First-principles data

Compound & Case & Method & Remark & ¹⁷O quadrupolar coupling constant C_Q [MHz] \\
\hline
In-Ga-Zn oxide (amorphous, 2:1:1 metal atomic ratio) & O atom (bonded to 1 In and 2 Ga; 3.72 Å from the defect) at interstitial H (charge -1; as H on metal; nearest metals Zn at 1.7 Å, Zn at 1.8 Å, In at 2.1 Å, In at 3.1 Å and In at 3.3 Å) & LAK on r2SCAN geometries & such values missed their lab check; a learned potential made the glass; usually not the lowest form at this charge & 4.02 \\